Simulation summary

When HfO2, tetragonal, S.G. P42/nmc, cation sites 6.25% La and 3.12% Mo (σ = 0, single SQS configuration, Hf29La2MoO64) is calculated with r²SCAN+rVV10 (remark: the tetragonal cell is distorted, and is tetragonal only on average), the mean Bader charge of La is 2.15 e, the mean Bader charge of Hf is 2.74 e, the mean Bader charge of Mo is 2.84 e and the mean Bader charge of O is -1.35 e.

When tetragonal P42/nmc HfO2 with La substituting 6.25% of the cation sites and charge-compensating vacancies on 1.56% of the O sites (σ = 0, single SQS configuration, Hf30La2O63) is calculated with r²SCAN+rVV10 (remark: the tetragonal cell is distorted, and is tetragonal only on average), the mean Bader charge of La is 2.15 e, the mean Bader charge of Hf is 2.73 e and the mean Bader charge of O is -1.37 e.

When HfO2:La (6.25 cat%) in the monoclinic P21/c phase with compensating V_O on 1.56% of sites (on a (001) polar-phase template at +2% epitaxial strain, in its own energetically favored orientation, one Hf30La2O63 quasirandom configuration) is calculated with r²SCAN+rVV10, the mean Bader charge of La is 2.14 e, the mean Bader charge of Hf is 2.72 e and the mean Bader charge of O is -1.36 e.

When tetragonal (P42/nmc) Hf0.5Zr0.5O2 with La on 12.5% of the cation sites and compensating vacancies on 3.12% of the O sites (clamped to the polar phase's (111) plane at -2% biaxial strain, in its own lowest orientation, one quasi-random Hf14Zr14La4O62 cell) is calculated with r²SCAN+rVV10 (remark: the tetragonal cell is distorted, and is tetragonal only on average), the mean Bader charge of La is 2.15 e, the mean Bader charge of Hf is 2.72 e, the mean Bader charge of Zr is 2.68 e and the mean Bader charge of O is -1.36 e.

We ran r²SCAN+rVV10 on antipolar orthorhombic Hf0.5Zr0.5O2 (space group Pbca) in which lanthanum substitutes for 12.5% of the cations and fluorine for 6.25% of the anions (σ = 0, single SQS configuration, Hf14Zr14La4O60F4) and found that its mean Bader charge of La is 2.17 e, its mean Bader charge of Hf is 2.73 e, its mean Bader charge of Zr is 2.69 e, its mean Bader charge of O is -1.35 e and its mean Bader charge of F is -0.81 e.

When monoclinic (P21/c) HfO2 where La and Y occupy 6.25% and 6.25% of the cation sites and compensating vacancies occupy 3.12% of the O sites (σ = 0, single SQS configuration, Hf28La2Y2O62) is calculated with r²SCAN+rVV10, the mean Bader charge of La is 2.14 e, the mean Bader charge of Hf is 2.71 e, the mean Bader charge of Y is 2.25 e and the mean Bader charge of O is -1.37 e.

When HfO2:La (12.5 cat%) in the monoclinic P21/c phase with compensating V_O on 3.12% of sites (σ = 0, single SQS configuration, Hf28La4O62) is calculated with r²SCAN+rVV10, the mean Bader charge of La is 2.15 e, the mean Bader charge of Hf is 2.71 e and the mean Bader charge of O is -1.36 e.

When ZrO2, tetragonal, S.G. P42/nmc, cation sites 12.5% La and 12.5% Ta (σ = 0, single SQS configuration, Zr24La4Ta4O64) is calculated with r²SCAN+rVV10 (remark: the tetragonal cell is distorted, and is tetragonal only on average), the mean Bader charge of La is 2.16 e, the mean Bader charge of Zr is 2.69 e, the mean Bader charge of Ta is 2.99 e and the mean Bader charge of O is -1.33 e.

We ran r²SCAN+rVV10 on polar Pca2₁ HfO2 with cation-site La and anion-site F fractions of 3.12% and 1.56% respectively (σ = 0, single SQS configuration, Hf31LaO63F) and found that its mean Bader charge of La is 2.16 e, its mean Bader charge of Hf is 2.73 e, its mean Bader charge of O is -1.37 e and its mean Bader charge of F is -0.81 e.

We ran r²SCAN+rVV10 on polar Pca2₁ Hf0.5Zr0.5O2 containing La on 6.25% of cation sites together with compensating O-site vacancies on 1.56% of O sites (on a (111) polar-phase template at -2% epitaxial strain, in its own energetically favored orientation, one Hf15Zr15La2O63 quasirandom configuration) and found that its mean Bader charge of La is 2.13 e, its mean Bader charge of Hf is 2.72 e, its mean Bader charge of Zr is 2.68 e and its mean Bader charge of O is -1.35 e.

When polar orthorhombic (Pca21) ZrO2 with La on 6.25% of the cation sites and compensating vacancies on 1.56% of the O sites ((001) film at +1% biaxial strain, one quasi-random Zr30La2O63 cell) is calculated with r²SCAN+rVV10, the mean Bader charge of La is 2.14 e, the mean Bader charge of Zr is 2.68 e and the mean Bader charge of O is -1.35 e.

We ran r²SCAN+rVV10 on Hf0.5Zr0.5O2, tetragonal, S.G. P42/nmc, cation sites 3.12% La and 3.12% Ta (σ = 0, single SQS configuration, Hf15Zr15LaTaO64) and found that its mean Bader charge of La is 2.15 e, its mean Bader charge of Hf is 2.74 e, its mean Bader charge of Zr is 2.70 e, its mean Bader charge of Ta is 3.00 e and its mean Bader charge of O is -1.35 e.

When polar o-ZrO2 co-doped on the cation sublattice with La (6.25%) and Nb (6.25%) (film orientation (001), 0% biaxial strain, Zr28La2Nb2O64 simulation cell, one quasi-random structure) is calculated with r²SCAN+rVV10, the mean Bader charge of La is 2.15 e, the mean Bader charge of Zr is 2.69 e, the mean Bader charge of Nb is 2.87 e and the mean Bader charge of O is -1.33 e.

We ran r²SCAN+rVV10 on polar orthorhombic ZrO2 whose cation sites are 6.25% La and 3.12% Si, with 1.56% of the O sites vacant to compensate (σ = 0, single SQS configuration, Zr29La2SiO63) and found that its mean Bader charge of La is 2.16 e, its mean Bader charge of Zr is 2.69 e, its mean Bader charge of Si is 3.30 e and its mean Bader charge of O is -1.36 e.

When the P21/c monoclinic phase of ZrO2 with La dopants on 3.12% of cation sites and Nb co-dopants on 3.12% (σ = 0, single SQS configuration, Zr30LaNbO64) is calculated with r²SCAN+rVV10, the mean Bader charge of La is 2.14 e, the mean Bader charge of Zr is 2.68 e, the mean Bader charge of Nb is 2.87 e and the mean Bader charge of O is -1.33 e.

When the P21/c monoclinic phase of Hf0.5Zr0.5O2 with La dopants on 6.25% of cation sites and Ta co-dopants on 6.25% (on a (001) polar-phase template at 0% epitaxial strain, in its own energetically favored orientation, one Hf14Zr14La2Ta2O64 quasirandom configuration) is calculated with r²SCAN+rVV10, the mean Bader charge of La is 2.14 e, the mean Bader charge of Hf is 2.72 e, the mean Bader charge of Zr is 2.68 e, the mean Bader charge of Ta is 3.03 e and the mean Bader charge of O is -1.34 e.

When polar orthorhombic Hf0.5Zr0.5O2 whose cation sites are 6.25% La and 3.12% Ti, with 1.56% of the O sites vacant to compensate (σ = 0, single SQS configuration, Zr15Hf14La2TiO63) is calculated with r²SCAN+rVV10, the mean Bader charge of La is 2.13 e, the mean Bader charge of Hf is 2.72 e, the mean Bader charge of Zr is 2.69 e, the mean Bader charge of Ti is 2.34 e and the mean Bader charge of O is -1.35 e.

When the antipolar Pbca phase of HfO2 with 3.12% of the cations replaced by La, another 3.12% by Sc and 1.56% of the O atoms removed for charge compensation (σ = 0, single SQS configuration, Hf30LaScO63) is calculated with r²SCAN+rVV10, the mean Bader charge of La is 2.12 e, the mean Bader charge of Hf is 2.73 e, the mean Bader charge of Sc is 2.14 e and the mean Bader charge of O is -1.37 e.